orthorhombic ZrCa2O4(001) (#61) by r²SCAN (remark: on (001), next to Ca and O) => r2SCAN dissociative adsorption energy of H2 (adjacent fragments) -0.19 eV